formula  symmetry  functional  L* (CIELAB colour)  CIELAB red-green coordinate a*  CIE b*  CIE 1976 a,b chroma
tetragonal Y$_2$MgRh$_4$As$_3$  #115  DFT-r2SCAN  73  -2  0.00  2
Pt2NbGe  Pmma  DFT-r2SCAN  79  4  3  5